First-principles data

With r2SCAN+U, we obtain for Cs3FeO3 (P21/c) an energy above the convex hull of 0.0 meV/atom and a D_calc of 5.00 g cm⁻³.

With r2SCAN, we obtain for Ti3RuPd4 (P4/mmm) a Ti 3d orbital occupancy per atom of 2.7, a titanium 3d band centre (filled states only, Fermi level at zero) of -2.50 eV, a Ru 4d orbital occupancy per atom of 7.4, a ruthenium 4d band centre (filled states only, Fermi level at zero) of -2.82 eV, a Pd 4d orbital occupancy per atom of 9.2 and a palladium 4d band centre (filled states only, Fermi level at zero) of -3.48 eV.

With r2SCAN+rVV10 shifted to the HSE06 gap, we obtain for Mg2MnTe3 (Cc) a photon energy at which the direct absorption coefficient reaches 1 μm⁻¹ of 3.41 eV, a calculated E_onset − E_g of 0.18 eV, a photon energy at which the direct absorption coefficient reaches 10 μm⁻¹ of 3.57 eV, a 589 nm absorption coefficient due to k-conserving transitions of 0.00 per μm and a maximum theoretical PV efficiency for a 0.5-micrometer-thick absorber (direct absorption only) of 1.7 %.

With r2SCAN+rVV10, we obtain for ZrSe2S (P21/m) a main component V_zz of the EFG tensor at Zr of 0.89 ×10²¹ V/m², an asymmetry parameter of the electric field gradient at Zr of 0.07, an absolute value of eQV_zz/h at the zirconium nucleus of 3.77 MHz, a frequency of the uppermost Zr NQR line of 1.13 MHz, a main component V_zz of the EFG tensor at S of 20.7 ×10²¹ V/m² and an asymmetry parameter of the electric field gradient at S of 0.10.

Calculations on Hf6NiSb2 (P-62m) with r2SCAN yield a bulk modulus B of 133 GPa.

Calculations on ZnHfO3 (R-3c) with r2SCAN shifted to the HSE06 gap yield a n(0) of 2.01, an optical dielectric constant of 4.03, a 589 nm refractive index of 2.04, a long-wavelength birefringence of 0.036, a refractive-index anisotropy at 589 nm of 0.038 and an Abbe's number of 42.

Calculations on Mg2NCl (magnesium nitride chloride) (R-3m) with r2SCAN yield a NN Mg–N separation of 2.15 Å and a NN Mg–Cl separation of 2.74 Å.

With r2SCAN+rVV10, we obtain for ScInTe3 (Cmc21) an effective mass of electrons along the crystallographic c axis of 0.22 m0 and an electron effective mass along a of 0.85 m0.

Calculations on Zr3Cu2Si4 (C2/m) with r2SCAN yield an elastic stiffness constant C11 of 226 GPa, an elastic stiffness constant C12 of 114 GPa, an elastic stiffness constant C13 of 77.7 GPa, an elastic stiffness constant C22 of 282 GPa, an elastic stiffness constant C23 of 96.9 GPa and an elastic stiffness constant C33 of 277 GPa.

With HSE06, we obtain for K3CaNi2F9 (P-3m1) a calculated lowest direct bandgap of 6.56 eV.

Calculations on Rb2NaTiCl6 (Immm) with r2SCAN+U+rVV10 yield a m_e* of 3.90 m0.

Calculations on Zr4Fe2N (Fd-3m) with r2SCAN yield a shear modulus μ of 69.4 GPa, a Young's modulus of elasticity of 178 GPa, a Poisson's ratio of 0.28, a D_calc of 7.08 g cm⁻³, a hydrostatic bulk modulus of 135 GPa and an A^U of 0.04.

With r2SCAN, we obtain for ZrPd8In2 (C2/m) a ⟨ε_2^inter⟩ (800–2500 nm) of 43.

Calculations on ScIrGa2 (P21/m) with r2SCAN yield a spectral width of the indefinite-permittivity range of 0.00 eV and a ⟨ε_2^inter⟩ (800–2500 nm) of 29.

Calculations on CaAg3Al2 (P6/mmm) with r2SCAN yield an average QTAIM charge of Ca of 1.42 e, an average QTAIM charge of Ag of -1.08 e and an average QTAIM charge of Al of 0.91 e.

Calculations on BaSrNI (R-3m) with r2SCAN+rVV10 yield a formation energy per atom of -1.32 eV/atom.

With r2SCAN, we obtain for Ta2Sn (I4/mmm) a reflectance at 450 nm of 50 %, a reflectance at 550 nm of 51 %, a reflectance at 633 nm of 53 % and a reflectance at 650 nm of 53 %.

Calculations on YAu (Pnma) with r2SCAN yield a NN Y–Au separation of 2.99 Å.

With r2SCAN+rVV10, we obtain for C3H8CuN2O4 (P21/c) a mean atoms-in-molecules (AIM) basin volume for N of 8.7 Å3, a mean atoms-in-molecules (AIM) basin volume for H of 5.5 Å3, a mean atoms-in-molecules (AIM) basin volume for Cu of 10.9 Å3, a mean atoms-in-molecules (AIM) basin volume for C of 7.6 Å3 and a mean atoms-in-molecules (AIM) basin volume for O of 14.2 Å3.

With r2SCAN, we obtain for Nb8Pt (I4/mmm) a ρλ along the worst axis of 11.3 ×10⁻¹⁶ Ω m².

With r2SCAN, we obtain for BiTiRuO6 (P312) an elastic stiffness constant C11 of 274 GPa, an elastic stiffness constant C12 of 125 GPa, an elastic stiffness constant C13 of 105 GPa, an elastic stiffness constant C33 of 170 GPa, an elastic stiffness constant C44 of 74.6 GPa and an elastic stiffness constant C15 of 21.4 GPa.

Calculations on PbThCl6 (R-3) with r2SCAN+rVV10 yield a NN Th–Cl separation of 2.69 Å and a NN Pb–Cl separation of 2.88 Å.

Calculations on Ca3Zn2Al9 (Immm) with r2SCAN yield a wavelength of the reflectance dip of 720 nm and a reflectivity at the bottom of the spectral dip of 59 %.

Calculations on C11H15N5S (P-1) with r2SCAN+rVV10 yield an elastic stiffness constant C24 of 1.9 GPa, an elastic stiffness constant C25 of -0.4 GPa, an elastic stiffness constant C26 of -0.4 GPa, an elastic stiffness constant C34 of 0.1 GPa, an elastic stiffness constant C35 of -1.2 GPa and an elastic stiffness constant C36 of 0.8 GPa.

Calculations on MoRh6Pt2 (C2/m) with r2SCAN yield an absorption cross section per unit volume of a small sphere in water from 400 to 700 nm of 6.9 μm²/μm³ and an absorption cross section per unit volume of a small sphere in water from 700 to 1350 nm of 1.7 μm²/μm³.

Calculations on Cs3K2TlBr6 (C2/m) with r2SCAN+rVV10 shifted to the HSE06 gap yield a n(0) of 1.71, an optical dielectric constant of 2.93, a 589 nm refractive index of 1.75, a long-wavelength birefringence of 0.007, a refractive-index anisotropy at 589 nm of 0.008 and an Abbe's number of 28.

With r2SCAN, we obtain for Co3Rh2Ir4 (C2/m) an elastic stiffness constant C44 of 185 GPa, an elastic stiffness constant C55 of 134 GPa, an elastic stiffness constant C66 of 125 GPa, an elastic stiffness constant C15 of 34.9 GPa, an elastic stiffness constant C25 of 24.7 GPa and an elastic stiffness constant C35 of -65.4 GPa.

Calculations on the 119Sn Mössbauer spectrum of AuAlSn (P4/nmm) with r2SCAN yield a Sn isomer shift relative to CaSnO3 or SnO2 of 2.66 mm/s, a quadrupole splitting (QS) at the Sn site of 0.97 mm/s, a main component V_zz of the EFG tensor at Sn of -11.7 ×10²¹ V/m² and an asymmetry parameter of the electric field gradient at Sn of 0.00.

Calculations on LiSr2GeH (P21/m) with r2SCAN+SOC yield an energy separation of the spin-split valence bands of 0.00 meV, a linear-in-k valence-band spin-splitting parameter of 0.00 eV Å, a conduction-band spin splitting of 0.00 meV and a spin-splitting coefficient α for conduction electrons of 0.00 eV Å.

Calculations on AcNi3Cu2 (P6/mmm) with r2SCAN yield a bare Drude plasma energy of 3.68 eV, a smallest eigenvalue of the unscreened plasma frequency tensor of 3.24 eV, a lowest-energy plasmon of 9.21 eV, a −ε′/ε″ (633 nm) of 0.07, a percentage of solar radiation absorbed by an opaque slab of 41 % and a visible transmittance T_vis at a film thickness of 10 nm of 21 %.

Calculations on Sc4AuAl12 (Im-3m) with r2SCAN yield a mean atoms-in-molecules (AIM) basin volume for Sc of 12.2 Å3, a mean atoms-in-molecules (AIM) basin volume for Au of 35.1 Å3 and a mean atoms-in-molecules (AIM) basin volume for Al of 17.8 Å3.

Calculations on Cu3AuF8 (P-1) with r2SCAN yield a m_e*[010] of 6.6 m0.